otherwise H-covered Si(001)-2×1, with its top layer of Ge, band of the wag of H bonded to B and Ge (mixed with the rock of BH2 bonded to two Ge; twist of BH2 bonded to two Ge; one mode per cell) at the reacting site after the step B2H6(g) → BH3* + BH3(g) (at the two atoms of one dimer (bare Ge and bare Ge)), computational cell 2.4 nm² in area by rev-vdW-DF2 (remark: the product may have lower forms) => harmonic vibrational wavenumber ν̃ 383 cm^-1
Ge(100)-(2×1)-H phase with all dimers doubly occupied as H–Ge–Ge–H, band of the wag of CH2 bonded to C and N (mixed with the umbrella of CH3 bonded to C; 3 modes per cell) at the reacting site after the step Ge-H* + Hf(NEtMe)4 → Ge-Hf(NEtMe)3* + HNEtMe, computational cell 1.3 nm² in area by rev-vdW-DF2 (remark: the product may have lower forms) => intensity-weighted centroid of the harmonic frequencies 1336 cm^-1
amorphous Si3N4 with 4.3 NH2 and 4.3 NH per nm², band of the N-H stretch of weakly hydrogen-bonded NH bonded to two Si (one mode per cell), 1.2 nm² cell by DFT-PBEsol (remark: such values missed their lab check in r2SCAN+rVV10; one small patch, and a learned potential made the glass) => harmonic vibrational wavenumber ν̃ 3337 cm^-1
hydroxylated (0001) surface of α-Al$_{2}$O$_{3}$ at a bridging OH coverage of 15.3 nm⁻², band of the bend of OH bonded to two Al (the 2nd highest in wavenumber of 3 such; 2 modes per cell) at the reacting site before the step O-H* + MoCl5 → O-MoCl4* + HCl, computational cell 1.4 nm² in area by r2SCAN+rVV10 (remark: such values missed their lab check in r2SCAN+rVV10; less sure, as it couples to atoms that were held) => intensity-weighted centroid of the harmonic frequencies 802 cm^-1, harmonic wavenumber after deuteration (H → D) 642 cm^-1
HfO2 (space group Pca21), interstitial H, charge +1, C1 symmetry, local vibrational mode: the highest of 3, mainly a stretch of O-H by RPBE at r2SCAN's lattice => ω$_{harm}$ 3474 cm^-1
amorphous SiO$_{2}$ surface carrying 4.1 × 10¹⁴ OH/cm², band of the Si-O stretch of O bonded to two Si (mixed with the O-Si stretch of SiH3 bonded to O; umbrella of SiH3 bonded to O; one mode per cell) at the reacting site before the step O-H* + O-SiH3* → (O)2SiH2* + H2 (earlier: SiH3(NiPr2) binds at O-H and loses NiPr2 as HNiPr2), computational cell 1.5 nm² in area by r2SCAN+rVV10 (remark: such values missed their lab check in r2SCAN+rVV10; one small patch, and a learned potential made the glass) => harmonic vibrational wavenumber ν̃ 1076 cm^-1, harmonic wavenumber after deuteration (H → D) 1068 cm^-1
monoclinic Ga$_{2}$O$_{3}$, lithium–hydrogen complex (Li$_{\mathrm{Ga}}$–H$_{\mathrm{i}}$), charge +1, at a 4-fold site of Ga, Cs symmetry, local vibrational mode: the highest of 2 found about its light atoms, mainly a stretch of O-H by RPBE at r2SCAN's lattice (remark: further local modes may be missing) => ω$_{harm}$ 3583 cm^-1
fluorinated anatase TiO2(001), with 4.7 terminal F per nm², band of the Ti-F stretch of F bonded to Ti (6 modes per cell), computational cell 1.3 nm² in area by rev-vdW-DF2 (remark: such values missed their lab check in r2SCAN+rVV10; the real surface's full reconstruction is left out) => intensity-weighted centroid of the harmonic frequencies 785 cm^-1
wurtzite GaN (space group P63mc), Ca on Ga's site next to interstitial H, charge 0, Cs symmetry, local vibrational mode: the 2nd highest of 4, a bend or wag of H across its bond to N by DFT-r2SCAN => ω$_{harm}$ 1078 cm^-1, ω$_{harm}$ (defect H → D) 782 cm^-1
4H-SiC (space group P63mc), vanadium (V, which isn't a vacancy) on Si's site next to interstitial H, 4H polytype, charge 0, Cs symmetry, local vibrational mode: the 3rd highest of 3, in a phonon gap by PBEsol at r2SCAN's lattice (remark: its lab check passed, but had no case like this) => ω$_{harm}$ 643 cm^-1